First-principles data

[r²SCAN+U] Ca2MnO3 [No. 164] (remark: without LO-TO splitting): top zone-centre optical mode = 524 1/cm
[r²SCAN+U] InV2O6 [No. 2] (remark: without LO-TO splitting): top zone-centre optical mode = 843 1/cm
[r²SCAN+rVV10] Bi3AsTe3 [No. 11] (remark: has imaginary modes; without LO-TO splitting): top zone-centre optical mode = 154 1/cm
[r2SCAN] Ga4SnO7 [No. 31] (remark: without LO-TO splitting): top zone-centre optical mode = 834 1/cm